First-principles data

iron nickel boride (Fe2NiB) (Pnma); GGA-PBEsol; density of states within about 0.4 eV of the Fermi level 0.880 states/eV per atom; spin polarisation near the Fermi level -13.83 %; largest spin moment on one atom 1.823 μB
titanium iron boride (TiFe5B2) (Immm); PET-OMat-S (machine-learned potential); bulk modulus 181 GPa